NiSi(010) (clean surface, Pnma indexing, b = shortest axis), C atom (bonded to H and 2 C, and to Ni of the surface; one of 2 alike) of intact adsorbed pyridine, adsorbed at a surface density of 0.89 × 10¹⁴ per cm² / PBEsol ΔSCF on r²SCAN+rVV10 geometries (remark: not checked against measurements; the thin slab distorts; the surface is metastable, as it has a lower form) / core-level C 1s binding-energy shift (relative to C bonded to H and 2 C in gaseous pyridine, 1.39 and 1.39 Å from its heavy neighbours, after adding the adsorbate-free surface's work function) -1.75 eV
InN(0001) with co-adsorbed H on surrounding sites, reaction In(CH3)3(g) + NH2* → NH(In(CH3)2)* + CH4(g) (exchange with a surface group; the two bonds swap partners) at a surface In atom, fractional H surface coverage 0.75, In-H at a neighbouring site, slab supercell with 1.30 nm² surface area per side / r²SCAN+rVV10 (remark: the surface rearranged as it relaxed) / qB(reacting N, TS) -1.31 e / qB(reacting H, TS) 0.35 e / qB(reacting In, TS) 1.29 e / qB(reacting C, TS) -0.40 e
gaseous IrF2, name: iridium difluoride / B2GP-PLYP-D3(BJ)//ωB97X-D3(BJ) (remark: not checked against measurements) / ionization energy without geometry relaxation 10.62 eV / IE_ad 10.56 eV / electron affinity (adiabatic) 2.72 eV
the reaction MoHCp(CO)3(g) → Mo(s) + 5/2 C2H2(g) + 3 CO(g) + 1/2 H2(g) / r²SCAN+rVV10//rev-vdW-DF2 (remark: this method missed its lab check, putting depositions too far uphill) / ΔE_elec of reaction 8.58 eV / ΔG_rxn (200 °C, each gas at 1 bar) 4.53 eV / ΔG_rxn (300 °C, each gas at 1 bar) 3.77 eV / ΔG_rxn (400 °C, each gas at 1 bar) 3.01 eV
amorphous multicomponent oxide with In, Ga and Zn cations in a mole ratio of 5:1:3, O atom (bonded to 2 In, 1 Ga and 1 Zn; 2.79 Å from the defect) at an O vacancy (charge +2; the missing O was bonded to 2 In and 1 Zn; nearest metals Zn at 2.0 Å, In at 2.4 Å, In at 2.5 Å, In at 3.4 Å and In at 3.5 Å) / HSE06 on r²SCAN geometries (remark: such values missed their lab check; a learned potential made the glass) / C_Q(¹⁷O) 3.93 MHz
α-quartz silica (P3₂21, no. 154), (V_Si–Hᵢ) defect complex, charge +1, spin 1, about C1 symmetry, nucleus: H with 1 O at 0.96 Å, part of the defect, 2.85 Å from the atom with the most spin / PBEsol on HSE06 geometries / ¹H isotropic hyperfine coupling constant -0.09 MHz / T(¹H) (A∥ = A_iso + 2T) 3.81 MHz / Voronoi spin population of the atom 0.005 electrons
gas-phase DI channel e⁻ + SnF(NH₂)₃ → 2e⁻ + Sn(NH₂)₃⁺ + F / r²SCAN-D4//ωB97X-D3(BJ) (remark: not checked against measurements; a structure keeps a stray imaginary mode) / minimum energy thermochemically required for the reaction at 0 K 11.65 eV
(Ca, Zr)-codoped w-AlN with Ca on 16.7% and Zr on 16.7% of cation sites, unstressed, one Al₃₂Ca₈Zr₈N₄₈ SQS, +P to −P along the lowest unconstrained path located, 48 f.u. switched / DFT (PBEsol) (remark: not checked against measurements) / barrier height for polarization switching 34.3 meV per formula unit